Calculated properties

[r2SCAN shifted to the HSE06 gap] BaCuSi4O10 (space group P4/ncc): refractive index at 589 nm (across c) = 1.58, refractive index at 589 nm (along c) = 1.56; vs measured: refractive index = 1.633 (effenbergerite, at 589 nm, in the basal plane), refractive index = 1.593 (effenbergerite, at 589 nm, along c)
[r2SCAN shifted to the HSE06 gap] tetragonal bismuth cuprate (space group I4/mmm): refractive index at 589 nm (across c) = 3.37, refractive index at 589 nm (along c) = 2.50
[r2SCAN+U shifted to the HSE06 gap] rhombohedral TaNbV2O6 (space group R3): refractive index at 589 nm (across c) = 3.37, refractive index at 589 nm (along c) = 3.40
[r2SCAN+rVV10 shifted to the HSE06 gap] triclinic C16H30Si2 (space group P-1): refractive index at 589 nm (at 36° from c) = 1.58, refractive index at 589 nm (at 28° from b) = 1.60, refractive index at 589 nm (at 55° from a) = 1.92
[r2SCAN shifted to the HSE06 gap] monoclinic Ca2Ti6O11N2 (space group Cm): refractive index at 589 nm (at 3° from a) = 2.22, refractive index at 589 nm (along b) = 2.30, refractive index at 589 nm (nearly perpendicular to the ab plane) = 2.42
[r2SCAN+rVV10 shifted to the HSE06 gap] orthorhombic KSrP (space group Pnma): refractive index at 589 nm (along a) = 2.73, refractive index at 589 nm (along b) = 2.62, refractive index at 589 nm (along c) = 2.64
[r2SCAN shifted to the HSE06 gap] orthorhombic KMg2ReN4 (space group Pmn2_1): refractive index at 589 nm (along a) = 2.29, refractive index at 589 nm (along b) = 2.32, refractive index at 589 nm (along c) = 2.32
[r2SCAN+rVV10 shifted to the HSE06 gap] monoclinic Cs2CaCd2Se4 (space group C2/m): refractive index at 589 nm (at 3° from c) = 2.32, refractive index at 589 nm (along b) = 2.36, refractive index at 589 nm (nearly perpendicular to the bc plane) = 2.40
[r2SCAN shifted to the HSE06 gap] tetragonal Sr2MgIrO6 (space group I4/m): refractive index at 589 nm (across c) = 3.08, refractive index at 589 nm (along c) = 3.48
[r2SCAN+rVV10 shifted to the HSE06 gap] monoclinic Rb2YNpSe4 (space group P2/m): refractive index at 589 nm (nearly perpendicular to the ab plane) = 2.32, refractive index at 589 nm (at 5° from a) = 2.64, refractive index at 589 nm (along b) = 2.79
[r2SCAN shifted to the HSE06 gap] monoclinic Na3HfV2Se6 (space group C2/m): refractive index at 589 nm (at 29° from a) = 2.42, refractive index at 589 nm (nearly perpendicular to the ab plane) = 2.52, refractive index at 589 nm (at 30° from b) = 2.92
[r2SCAN+U shifted to the HSE06 gap] triclinic CaFeP2O7 (space group P-1): refractive index at 589 nm (at 34° from c) = 1.67, refractive index at 589 nm (at 53° from a) = 1.69, refractive index at 589 nm (at 28° from b) = 1.71
[r2SCAN+rVV10 shifted to the HSE06 gap] monoclinic Rb2PuI4Br2 (space group C2/m): refractive index at 589 nm (at 53° from a) = 2.11, refractive index at 589 nm (at 14° from c) = 2.26, refractive index at 589 nm (at 7° from b) = 2.53
[r2SCAN+U+rVV10 shifted to the HSE06 gap] triclinic C4H4Mn3O10P2 (space group P-1): refractive index at 589 nm (at 27° from b) = 1.67, refractive index at 589 nm (at 22° from a) = 1.74, refractive index at 589 nm (at 24° from c) = 1.75
[r2SCAN+rVV10 shifted to the HSE06 gap] Rb2AuO2 (space group I4/mmm): refractive index at 589 nm (across c) = 1.69, refractive index at 589 nm (along c) = 2.78
[r2SCAN+rVV10 shifted to the HSE06 gap] tetragonal BaU2Te5 (space group I4/mcm): refractive index at 589 nm (across c) = 3.28, refractive index at 589 nm (along c) = 3.70
[r2SCAN+U+rVV10 shifted to the HSE06 gap] monoclinic C4H14Br2N2NiO6 (space group P2_1/c): refractive index at 589 nm (along b) = 1.68, refractive index at 589 nm (at 32° from c) = 1.69, refractive index at 589 nm (at 11° from a) = 1.71
[r2SCAN+rVV10 shifted to the HSE06 gap] Rb4SnSiS6 (space group Cm): refractive index at 589 nm (along b) = 1.91, refractive index at 589 nm (at 55° from a) = 2.03, refractive index at 589 nm (at 21° from c) = 2.04
[r2SCAN+rVV10 shifted to the HSE06 gap] orthorhombic SrSe3 (space group Aea2): refractive index at 589 nm (along a) = 2.67, refractive index at 589 nm (along b) = 3.09, refractive index at 589 nm (along c) = 3.03
[r2SCAN+rVV10 shifted to the HSE06 gap] orthorhombic BaMgTe2 (space group Pnma): refractive index at 589 nm (along a) = 2.77, refractive index at 589 nm (along b) = 2.66, refractive index at 589 nm (along c) = 2.70
[r2SCAN+U shifted to the HSE06 gap] monoclinic magnesium ferrite (space group C2/m): refractive index at 589 nm (perpendicular to the bc plane) = 1.98, refractive index at 589 nm (at 14° from b) = 2.25, refractive index at 589 nm (at 14° from c) = 2.28
[r2SCAN+rVV10 shifted to the HSE06 gap] monoclinic Rb3AcU2Te6 (space group C2/m): refractive index at 589 nm (along b) = 2.26, refractive index at 589 nm (at 3° from a) = 2.27, refractive index at 589 nm (nearly perpendicular to the ab plane) = 2.30
[r2SCAN+rVV10 shifted to the HSE06 gap] orthorhombic Sr2ScBi2 (space group Ibam): refractive index at 589 nm (along a) = 3.43, refractive index at 589 nm (along b) = 3.28, refractive index at 589 nm (along c) = 3.39
[r2SCAN+rVV10 shifted to the HSE06 gap] empressite (AgTe): refractive index at 589 nm (along a) = 4.17, refractive index at 589 nm (along b) = 4.44, refractive index at 589 nm (along c) = 4.10
[r2SCAN shifted to the HSE06 gap] ABW-type RbAlSiO4: refractive index at 589 nm (along a) = 1.55, refractive index at 589 nm (along b) = 1.54, refractive index at 589 nm (along c) = 1.54; vs measured: refractive index = 1.53 (at 589 nm, in the basal plane), refractive index = 1.526 (at 589 nm, along c)
[r2SCAN+U shifted to the HSE06 gap] triclinic CoV3Sb2(PO4)6 (space group P1): refractive index at 589 nm (at 50° from c) = 1.61, refractive index at 589 nm (at 53° from b) = 1.70, refractive index at 589 nm (at 21° from a) = 1.78
[r2SCAN+rVV10 shifted to the HSE06 gap] orthorhombic C2H8Br2Si2 (space group Pbca): refractive index at 589 nm (along a) = 1.68, refractive index at 589 nm (along b) = 1.74, refractive index at 589 nm (along c) = 1.82
[r2SCAN+rVV10 shifted to the HSE06 gap] C4H16Cl2N8NiS4 (space group I4): refractive index at 589 nm (across c) = 1.83, refractive index at 589 nm (along c) = 1.78
[r2SCAN+rVV10 shifted to the HSE06 gap] monoclinic C4H10SeSn (space group P2_1/c): refractive index at 589 nm (along b) = 1.80, refractive index at 589 nm (at 43° from c) = 1.81, refractive index at 589 nm (at 37° from a) = 1.89
[r2SCAN shifted to the HSE06 gap] rhombohedral Li2ReO3 (space group R-3c): refractive index at 589 nm (across c) = 2.71, refractive index at 589 nm (along c) = 3.05
[r2SCAN+rVV10 shifted to the HSE06 gap] rhombohedral Rb3USb3Se8 (space group R-3m): refractive index at 589 nm (across c) = 3.30, refractive index at 589 nm (along c) = 2.74
[r2SCAN+rVV10 shifted to the HSE06 gap] monoclinic La4N2Te2Se (space group C2/m): refractive index at 589 nm (along b) = 2.54, refractive index at 589 nm (at 4° from c) = 2.98, refractive index at 589 nm (nearly perpendicular to the bc plane) = 3.11